First-principles data

r2SCAN gives GdHf2TaB6 (space group Pm) a V/N of 12.0 Å3/atom.

PBE gives HgPd2Gd (space group Fm-3m) a V/N of 19.9 Å3/atom.